First-principles data

* Mg4LaY [F-43m], Hf substituting for Y, 1 in 8: PET-OMat-S (machine-learned potential) substitution energy 1.31 eV
* Ga7P6As [R3], Sn substituting for Ga (site 3 of 3), 1 in 14: r2SCAN+D3(BJ) substitution energy 2.14 eV
* tetragonal Ni4 Sb4 Ti1 Zr2 [I-42m], P-on-Sb substitution (P_Sb) (site 1 of 2), sublattice concentration 1/12: r²SCAN substitution energy 0.06 eV
* tetragonal Bi1 In2 Sb1 [P-4m2], Mg-on-In substitution (Mg_In), sublattice concentration 1/16: LDA (remark: doubtful: it includes the strain energy of another functional's geometry) substitution energy -0.14 eV
* Ti4VGe3 [C2/c], W substituting for V, 1 in 4: GGA-PBEsol substitution energy 0.42 eV
* orthorhombic Ge1 Pd1 S1 [Pca2_1], Tl-on-Ge substitution (Tl_Ge), sublattice concentration 1/8: r²SCAN substitution energy 1.46 eV
* hexagonal Ga1 In1 Pd2 Ti2 [P-6m2], Zr-on-Ti substitution (Zr_Ti), sublattice concentration 1/12: HSE (remark: doubtful: it includes the strain energy of another functional's geometry) substitution energy -0.34 eV
* La2Sn2O7 [Fd-3m], C substituting for O (next to 2 Sn), 1 in 28: r²SCAN substitution energy 8.06 eV
* Ga2Se2Te [I41md], Ge substituting for Se, 1 in 16: GGA-PBEsol substitution energy 2.15 eV
* Hf2TiCN2 [P-3m1], Zr substituting for Hf, 1 in 8: MACE-MPA-0 (machine-learned potential) substitution energy 0.33 eV
* beta-MoB2 [R-3m], Re substituting for Mo, 1 in 8: GGA-PBEsol substitution energy 0.71 eV
* BaMgF4 [Cmc21], Zn substituting for Mg, 1 in 4: revTPSS (remark: doubtful: it includes the strain energy of another functional's geometry) substitution energy 3.79 eV
* Ru3Sn7 [Im-3m], Sb substituting for Sn (4-fold site), 1 in 28: r²SCAN substitution energy -0.21 eV
* CuAu-ordered CuInS2, Zn-on-In substitution (Zn_In), sublattice concentration 1/8: r²SCAN substitution energy -0.06 eV
* trigonal Al4 As5 In2 Sb1 [P3m1], Sn-on-Al substitution (Sn_Al) (site 2 of 4), sublattice concentration 1/16: LDA (remark: doubtful: it includes the strain energy of another functional's geometry) substitution energy 1.41 eV
* tetragonal Cs1 Hg1 Li1 Te2 [I-4m2], Sb-on-Hg substitution (Sb_Hg), sublattice concentration 1/5: GGA-PBEsol substitution energy 1.53 eV